| Crystal | Symmetry | System | Theory | Remark | Average C–Ge bond length (3 bonds of the defect C, 64-site supercell, single k-point) [angstrom] | Average N–Ge bond length (3 bonds of the defect N, 64-site supercell, single k-point) [angstrom] | net spin magnetic moment [μ_B] |
|---|---|---|---|---|---|---|---|
| diamond-cubic Ge | Fd-3m | C on Ge's site next to N on Ge's site, at the measured lattice, charge 0, C3v symmetry | r2SCAN meta-GGA | the cell may be too small | 1.988 | 1.956 | 1 |